DFT results

| compound | system | theory | remark | C_Q (e²qQ/h) of ⁷¹Ga [MHz] | EFG tensor asymmetry |
|---|---|---|---|---|---|
| a-InGaZnO4 (cooling rate 3 K/ps) | Ga atom (with a share of the trapped electrons; neighbours O at 1.94, 1.94 and 1.96 Å; nearest metal Zn at 2.44 Å; 1.39 Å from the defect) at an O vacancy (charge 0; the missing O was bonded to 1 Ga and 2 Zn; nearest metals Ga at 1.4 Å, Zn at 1.8 Å, Zn at 1.9 Å, Ga at 2.9 Å and Ga at 3.0 Å) | LAK on r2SCAN geometries | such values missed their lab check; a learned potential made the glass | -24.1 | 0.71 |